Computed values

Compound; Symmetry; Case; Method; Remark; Result; lab value
VTaMo2C4; #166; in the Ti2TaVC4 lattice; LDA; -; electronic density of states near the Fermi level (within about 0.2 eV) 0.535 states/eV per atom; -
Sn2Pd3S2; #166; -; SG4; -; electronic density of states near the Fermi level (within about 0.2 eV) 0.468 states/eV per atom; -
ZnMn3C; #221; biaxial ε_∥ = -1.2%, (110) plane; BLYP; -; "electronic density of states near the Fermi level (within about 0.2 eV) 0.598 states/eV per atom; spin polarisation of the electronic states near the Fermi level -61.35 %; largest local magnetic moment (spin contribution) 2.465 μ_B"; unstrained ZnMn3C (cubic, Pm-3m): ordered moment 1.6 μB (for Mn, ferromagnetic cubic phase, between 233 K and 380 K)
CdBiP; C2; on the lattice of CdSbP; optB88-vdW; -; electronic density of states near the Fermi level (within about 0.2 eV) 0.058 states/eV per atom; -
In3AgLa2; #156; -; MS1; -; electronic density of states near the Fermi level (within about 0.2 eV) 0.175 states/eV per atom; -
Au2MgSc; #123; -; r2SCAN; -; "electronic density of states near the Fermi level (within about 0.2 eV) 0.471 states/eV per atom; Drude plasma energy ħω_p averaged over directions 6.567 eV; Drude plasma frequency for light polarized in the basal plane 6.343 eV; unscreened plasma frequency along c 6.994 eV; ρ × λ (directional average) 9.624 10⁻¹⁶ Ω m²; product of resistivity and electron mean free path in the ab plane 10.68 10⁻¹⁶ Ω m²"; -
WRu2Ni; P4/mmm; -; PBEsol; -; "electronic density of states near the Fermi level (within about 0.2 eV) 0.595 states/eV per atom; Fermi-surface average of v_F 4.557 10⁵ m/s; G_VRH 167.0 GPa; Young's modulus (Voigt–Reuss–Hill average) 426.3 GPa; C11 490.5 GPa; C12 193.5 GPa"; -
Mo2VSi6; C222; -; LDA; -; electronic density of states near the Fermi level (within about 0.2 eV) 0.319 states/eV per atom; -
C40 VSi2; -; biaxial ε_∥ = +1%, (11-20) plane; PBEsol; -; "electronic density of states near the Fermi level (within about 0.2 eV) 0.602 states/eV per atom; energy difference ΔE with respect to the unstrained lattice 3.730 meV/atom; mean in-plane stress (negative in compression) 4.616 GPa"; -
GaTa2C MAX phase; -; -; PBEsol; -; electronic density of states near the Fermi level (within about 0.2 eV) 0.377 states/eV per atom; -
GaSb3Se4Te2; R3m; -; optB88-vdW; -; electronic density of states near the Fermi level (within about 0.2 eV) 0.096 states/eV per atom; -
CuAg; #221; in the PdCu lattice; LAK; -; electronic density of states near the Fermi level (within about 0.2 eV) 0.293 states/eV per atom; -
TaVCB; #187; in the VTaCN lattice; HSE06; -; "electronic density of states near the Fermi level (within about 0.2 eV) 0.243 states/eV per atom; Fermi-surface average of v_F 5.802 10⁵ m/s"; -
AlZr2; #140; -; HISS; -; electronic density of states near the Fermi level (within about 0.2 eV) 0.756 states/eV per atom; -
LiIn3; #221; -; LDA; doubtful: the k-mesh, or the interpolation on it, may be too coarse; "electronic density of states near the Fermi level (within about 0.2 eV) 0.428 states/eV per atom; Fermi-surface average of v_F 10.88 10⁵ m/s"; -
ordered Zr0.5Ti0.5Te3; #6; -; OFR2; -; electronic density of states near the Fermi level (within about 0.2 eV) 0.309 states/eV per atom; -
SnVS4; P2/m; -; r2SCAN+D3(BJ); -; "electronic density of states near the Fermi level (within about 0.2 eV) 0.336 states/eV per atom; spin polarisation of the electronic states near the Fermi level 86.60 %; largest local magnetic moment (spin contribution) 1.171 μ_B"; -
ordered Ba0.5Sr1.5CoPdN; #69; biaxial ε_∥ = -0.5%, (010) plane; PBEsol; -; "electronic density of states near the Fermi level (within about 0.2 eV) 0.424 states/eV per atom; energy difference ΔE with respect to the unstrained lattice 0.667 meV/atom; mean in-plane stress (negative in compression) -1.100 GPa"; -
In2Ag2MgSr; #164; -; r2SCAN; -; "electronic density of states near the Fermi level (within about 0.2 eV) 0.395 states/eV per atom; Drude plasma energy ħω_p averaged over directions 5.259 eV; Drude plasma frequency for light polarized in the basal plane 6.067 eV; unscreened plasma frequency along c 3.057 eV; ρ × λ (directional average) 15.30 10⁻¹⁶ Ω m²; product of resistivity and electron mean free path in the ab plane 12.07 10⁻¹⁶ Ω m²"; -
AuPtTi2; #123; in the Ti2PtPd lattice; PBEsol; -; "electronic density of states near the Fermi level (within about 0.2 eV) 1.109 states/eV per atom; Fermi-surface average of v_F 3.916 10⁵ m/s; largest local magnetic moment (spin contribution) 0.000 μ_B; Drude plasma energy ħω_p averaged over directions 6.044 eV; Drude plasma frequency for light polarized in the basal plane 6.014 eV; unscreened plasma frequency along c 6.102 eV"; -
Sc2GeC; #160; -; r2SCAN+SOC; -; "electronic density of states near the Fermi level (within about 0.2 eV) 0.222 states/eV per atom; Fermi-surface average of v_F 7.245 10⁵ m/s"; -
NiRu5; #187; +3.6% strain applied along the [1-100] axis; LDA; -; electronic density of states near the Fermi level (within about 0.2 eV) 0.977 states/eV per atom; -
GaTiSi; #63; pressure: 12 GPa; PBEsol; -; electronic density of states near the Fermi level (within about 0.2 eV) 0.464 states/eV per atom; -
Cu3Ti-type SnCu3; -; biaxial ε_∥ = -3.6%, (010) plane; TM; -; electronic density of states near the Fermi level (within about 0.2 eV) 0.241 states/eV per atom; -
BaCu2Si; Pmmn; on the lattice of BaNi2Si; optB88-vdW; -; electronic density of states near the Fermi level (within about 0.2 eV) 0.402 states/eV per atom; -
InRh4NbMg2; #123; -; HSE06; doubtful: the average over energy may be far from the value at the Fermi level itself, and can even change the other way; electronic density of states near the Fermi level (within about 0.2 eV) 0.218 states/eV per atom; -
ZrN; #189; -; LDA; -; electronic density of states near the Fermi level (within about 0.2 eV) 0.714 states/eV per atom; -
ordered In0.75Ga0.25; #221; in the In3Sn lattice; WC; doubtful; "electronic density of states near the Fermi level (within about 0.2 eV) 0.550 states/eV per atom; Fermi-surface average of v_F 9.806 10⁵ m/s"; -
VS2; #166; (0001) biaxial strain, ε_∥ = +1.6%, ε_⊥ = 0; LDA (VWN); -; "electronic density of states near the Fermi level (within about 0.2 eV) 0.800 states/eV per atom; Fermi-surface average of v_F 2.742 10⁵ m/s; largest local magnetic moment (spin contribution) 0.000 μ_B"; -
CoCuP; #216; -; HSE06; doubtful: a missing or small moment may come from starting with too little spin, or none; "electronic density of states near the Fermi level (within about 0.2 eV) 0.594 states/eV per atom; Fermi-surface average of v_F 6.094 10⁵ m/s"; -
FeIrSi2; P4/mmm; -; HSE06; -; "electronic density of states near the Fermi level (within about 0.2 eV) 0.324 states/eV per atom; Fermi-surface average of v_F 6.482 10⁵ m/s; G_VRH 82.30 GPa; Young's modulus (Voigt–Reuss–Hill average) 224.1 GPa; C11 350.2 GPa; C12 237.2 GPa"; -
Y3MgC; #221; +2% strain applied along the [110] axis; r2SCAN-L; -; "electronic density of states near the Fermi level (within about 0.2 eV) 1.259 states/eV per atom; energy difference ΔE with respect to the unstrained lattice 2.638 meV/atom; uniaxial normal stress (compression negative) 1.978 GPa"; -